At the r2SCAN level, Li(Zn)-V(O) in monoclinic InGaZnO₄ [P2/m] (ordered cations, at the O site with nearest neighbours 3 In + 1 Zn (d_avg = 2.12 Å), spin moment 1 μB in the 0 charge state and 0 μB in the -1 charge state) (remark: one charge is never the lowest (negative U); one charge would lose its carrier to a band; this method missed its lab check) shows a transition level above valence band (0/-1) of 1.88 eV and a transition level below conduction band (0/-1) of -0.09 eV.

According to transition-state theory on optB88-vdW//r²SCAN+rVV10, the reaction Ru(PhEt)(Et-chd) → Ru(PhEt)* + Et-chd (Ru(PhEt)(Et-chd) = (1-ethyl-1,4-cyclohexadiene)(ethylbenzene)ruthenium) at a full inhibitor layer of bis(dimethylamino)dimethylsilane (bound by SiMe2(NMe2)2 + H* → SiC4H12N* + C2H7N; 2.1 per nm²) on amorphous SiO₂ surface bearing 4.1 OH groups per nm² (surface cell area 1.45 nm², p = 10 Pa) (remark: not checked against measurements; a spectator ligand has slipped on or left its metal; from a constrained structure, not a true saddle; one patch of a glass that a learned potential made; other bonds change too; the slab has a lower form; the true top may be higher; with estimated vibrations) has a log10 of the net rate per site in s⁻¹, ignoring competing reactions (150 °C) of -23.4, a log10 of the net rate per site in s⁻¹, ignoring competing reactions (250 °C) of -19.4 and a log10 of the net rate per site in s⁻¹, ignoring competing reactions (350 °C) of -16.6.

According to HSE06, a V(Al) center in alpha-Al₂O₃ (overall spin moment 2 μB when the defect charge is +1, 3 μB when it is 0, metastable arrangement when it is 0) (remark: a lower electronic state was found; one vibration describes it poorly; such values missed their lab check) has a Huang Rhys factor (charge +1, from the geometry of charge 0) of 12, an effective phonon energy (charge +1, along the +1/0 configuration coordinate) of 106 meV, a Huang Rhys factor (charge 0, from the geometry of charge +1) of 99, an effective phonon energy (charge 0, along the +1/0 configuration coordinate) of 45 meV and an emission width at 0 K (electron capture at charge +1) of 1.25 eV.

According to HSE06 ΔSCF on r²SCAN+rVV10 geometries, a C atom (bonded to H and 2 C; one of 3 alike) of intact adsorbed pyridine on clean, dimerized Si₀.₅Ge₀.₅(100) with p(2x2) dimer buckling (surface concentration Γ = 0.82 nm⁻²) (remark: one random arrangement of the alloy; less sure, as electrons probably drifted into a level that the hole pulls down) has a core-level C 1s binding energy (from the vacuum level of the adsorbate-free surface, calibrated to one measured line) of 290.58 eV.

At the optB88-vdW//rev-vdW-DF2 level, the elementary step CH₃C(C)CH₃* + O* → CH₃C(C)CH₂* + OH* on Ru(0001) (remark: the same calculation in rev-vdW-DF2 missed its lab check) shows an activation barrier from the separately adsorbed reactants of 1.34 eV.

According to r2SCAN, antipolar Pbca-HfO₂ with 9.38% of the host cations replaced by cadmium and 4.69% of the oxygen sites left vacant to compensate (no applied stress, one SQS realization with cell contents Hf₂₉Cd₃O₆₁) (remark: not checked against measurements) has a shortest edge of the pseudocubic cell of 5.039 Å, a middle edge of the pseudocubic cell of 5.111 Å and a longest edge of the pseudocubic cell of 5.193 Å.

At the r2SCAN level, a random zinc-blende GaAs0.75P0.25 alloy shows a mean Bader charge of Ga of 0.81 e, a mean Bader charge of P of -0.91 e and a mean Bader charge of As of -0.78 e.

According to r2SCAN, an O atom (bonded to 2 In and 2 Zn; 2.58 Å from the defect) at an O vacancy (charge +2; the missing O was bonded to 2 In and 2 Zn; nearest metals Zn at 2.2 Å, In at 2.4 Å, In at 2.5 Å, Zn at 2.7 Å and Ga at 3.4 Å) in amorphous In-Ga-Zn oxide (In:Ga:Zn = 3:1:1) (remark: such values missed their lab check; a learned potential made the glass) has a quadrupole coupling C_Q of ¹⁷O of 1.87 MHz and a field-gradient asymmetry η of 0.67.

According to scalar-relativistic MP2, an isolated system of one neutral sulfur atom and one neutral tungsten atom (lowest-lying state found, central collision (b = 0), energy in the centre-of-mass frame) (remark: not checked against measurements) has a distance of closest approach (at 1000 eV) of 0.580 Å.

At the ωB97M-V//ωB97X-D3(BJ) level, gaseous CoI (name: cobalt monoiodide) (remark: not checked against measurements; includes a large, rough spin-orbit shift; a ground state's spin is unsure; probably a little low, as the bonds to iodine come out too short) shows an anion vertical detachment energy of 1.47 eV.

At the rev-vdW-DF2//r²SCAN+rVV10 level, the reaction Zn(NH3)* + NH3(g) → Zn(NH3)2* at a top Zn atom (originally bonded to 4 F and 1 O) on fluorinated wurtzite ZnO(10-10), with 11.9 F per nm² (1.34 nm² cell) (remark: not checked against measurements; the surface is metastable, as it has a lower form) shows a reaction energy of the ligand's uptake of -1.24 eV.

According to optB88-vdW//rev-vdW-DF2, the reaction HCO* → CO* + H* on Ni(111) (remark: not checked against measurements) has a reaction energy (each species adsorbed separately) of -1.21 eV.

At the r²SCAN+rVV10 level, the reaction [C5H7O2]* + Mo(C6H6)2 → [C5H7O2]Mo(C6H6)* + C6H6 at a full inhibitor layer of acetylacetone (enol) (bound by Hacac → C5H7O2* + ½ H2; 3.3 per nm²), less one molecule per cell, on Mo (110), bare (1.54 nm² surface unit cell) (remark: not checked against measurements; a structure isn't fully relaxed; from a constrained structure, not a true saddle; the constraint may raise the top) shows a transition-state energy (relative to the separated reactants) of 1.88 eV.

At the r²SCAN on r²SCAN+rVV10 geometries level, potassium on the lithium sublattice at the 180-degree (112̄0) domain wall in R3c-phase LiNbO₃ (for the Y wall, with a charge-0 defect at (0.25, 0.25, 0.25) in rhombohedral coordinates of the non-polar parent and a wall defect density of 1 per 82 Å²) (remark: not checked against measurements) shows a barrier for the wall to step through the defect (easier direction) of 0.075 eV, a barrier for the wall to step through the defect (harder direction) of 0.157 eV, a highest overall climb for the wall to pass the defect (easier direction) of 0.324 eV, a highest overall climb for the wall to pass the defect (harder direction) of 0.325 eV and a barrier for the same area of wall without the defect of 0.214 eV.

According to LAK on r²SCAN geometries, an In atom (bonded to 6 O at 2.08 to 2.41 Å) in a-InGaZnO (In:Ga:Zn = 4:1:1) (non-defective cell, melt-quench realization 3) (remark: such values missed their lab check, which had only other elements; a learned potential made the glass) has a quadrupole coupling C_Q of ¹¹⁵In of -127 MHz.

At the PBEsol level, the band of the wag of SiH2 bonded to C and Ge (mixed with the rock of CH3 bonded to Si; Si-C stretch of CH3 bonded to Si; one mode per cell) at the reacting site after the step SiH3CH3(g) → SiH2CH3* + H* (at two bonded surface atoms (bare Ge and bare Ge)) on Ge(110) covered with hydrogen except at the reacting site (1.4 nm² supercell) (remark: not checked against measurements; the product may have lower forms) shows an infrared intensity (per cell, field normal to the surface) of 12 km/mol.

According to r²SCAN-D4//PBE0-D3(BJ), the gas-phase reaction In(NMe2)(OH)2 → In(NMe2)(OH) + OH (remark: not checked against measurements) has a bond dissociation enthalpy at 298 K of 320.9 kJ/mol.

According to r²SCAN+rVV10, a free-standing (100) film of 6 cation layers cut from antipolar orthorhombic (Pbca) Hf0.5Zr0.5O2 (indexed on a 10.0 × 5.2 × 5.1 Å cell, Hf and Zr in alternate planes, at +1.5% biaxial strain, bare) (remark: not checked against measurements) has a mean bond length in cation layer 1 (counted from the surface, mean of both faces) of 2.080 Å, a mean bond length in cation layer 2 (counted from the surface, mean of both faces) of 2.149 Å and a mean bond length in cation layer 3 (counted from the surface, mean of both faces) of 2.155 Å.

At the r²SCAN+rVV10 level, the ligand transfer F* + AlCl2(CH3) → Cl* + AlFCl(CH3), which hands Cl to a top Hf atom (originally bonded to 5 F and 1 O) on amorphous-phase HfO₂, θ(F) = 6.7 nm⁻² (surface unit cell of 1.19 nm²) (remark: this method missed its lab check on barriers; a higher saddle may lie on the way; one patch of a glass that a learned potential made; the surface is metastable, as it has a lower form) shows an activation barrier (from the adsorbed state) of 0.51 eV, a transition-state energy (relative to the separated reactants) of -1.72 eV, a reverse barrier (from the adsorbed products) of 0.38 eV and an overall barrier (largest rise from any state to a later one, desorption included) of 2.23 eV.

At the HSE06-D3(BJ)//r²SCAN+rVV10 level, the reaction Hf* + 4 F* + 3 Al(CH3)3(g) → Hf vacancy + HfF(CH3)3(g) + 3 AlF(CH3)2(g) at a top Hf atom (originally bonded to 6 F) on HfF4(100) (1.52 nm² cell) (remark: r2SCAN+rVV10 missed its lab check on which materials etch) shows an overall reaction energy per atom removed of 3.96 eV.

At the r²SCAN with HSE06 band edges level, Pt on Ga's site in alpha-Ga2O3 [R-3c] (with the pure elements as reservoirs) (remark: not checked against measurements) shows a formation energy with Fermi level in mid gap of 3.93 eV and a most stable charge with Fermi level in mid gap of 1 e.

According to transition-state theory on HSE06-D3(BJ)//r²SCAN+rVV10, the reaction N-H* + Ru(EtCp)2 → N-Ru(EtCp)* + EtCpH (Ru(EtCp)2 = bis(ethylcyclopentadienyl)ruthenium) at a full inhibitor layer of 2,2,6,6-tetramethyl-3,5-heptanedione (enol) (bound by Hthd + NH2* → C11H19O2* + NH3; 1.7 per nm²), less one molecule per cell, on amorphous Si3N4 with 4.3 NH2 and 4.3 NH per nm² (1.16 nm² cell, gas at 10 Pa) (remark: not checked against measurements; crowded by its periodic images; its edge-sharing tetrahedra may be unusually reactive; one patch of a glass that a learned potential made; the product can fall back, so it assumes a further step that takes 1 s; the reference layer relaxed to a lower form; the slab has a lower form; with estimated vibrations) has a log10 of the net rate per site in s⁻¹, ignoring competing reactions (150 °C) of -26.1, a log10 of the net rate per site in s⁻¹, ignoring competing reactions (250 °C) of -20.5 and a log10 of the net rate per site in s⁻¹, ignoring competing reactions (350 °C) of -16.6.

At the r2SCAN level, an O vacancy in amorphous In-Ga oxide (In:Ga = 2:1) (mean over O sites bonded to 1 In + 2 Ga) (remark: a learned potential made the glass; not checked against measurements) shows an energy relative to the average O site (charge +2) of -0.02 eV.

At the r²SCAN+rVV10 level, one HF molecule on free-standing nanoporous graphene (a C10 unit of two fused rings removed, 8 edge atoms each passivated by one H) (at the penetration transition state) shows a harmonic wavenumber of the guest with the sheet held still (highest mode) of 3968 cm-1, a harmonic wavenumber of the guest with the sheet held still (2nd highest mode) of 216 cm-1, a harmonic wavenumber of the guest with the sheet held still (3rd highest mode) of 157 cm-1 and an imaginary wavenumber along the path with the sheet held still of 194 cm-1.